DFT results

According to rev-vdW-DF2, single Sb adatom on a freestanding 1T-SnSe2 monolayer (remark: such values missed their lab check) has a transition level above valence band (+2/+1) of -0.26 eV, a transition level below conduction band (+2/+1) of 0.98 eV and a transition level relative to the vacuum level (+2/+1) of -6.44 eV. According to r²SCAN with HSE06 band edges, a Mo_Al center in aluminum nitride (remark: less sure for a partly filled d or f shell; the host's gap may be too narrow) has a transition level above valence band (-1/-2) of 5.16 eV and a transition level below conduction band (-1/-2) of 0.44 eV. According to DD-r²SCAN, S on O's site next to a vacancy of O in alpha-quartz SiO2 (P3221) (net spin 1 μB at charge +1 and 0 μB at charge 0, in a metastable form at charge +1) (remark: one charge is never the lowest (negative U)) has a transition level above valence band (+1/0) of 3.30 eV and a transition level below conduction band (+1/0) of 7.28 eV. At the HSE06 + a hydrogenic model with r²SCAN's band mass level, a La_Zn center in zinc oxide (remark: less sure for a partly filled d or f shell; the host's gap may be too narrow; this method missed its lab check) shows a transition level above valence band (+1/0) of 2.51 eV and a transition level below conduction band (+1/0) of 0.03 eV.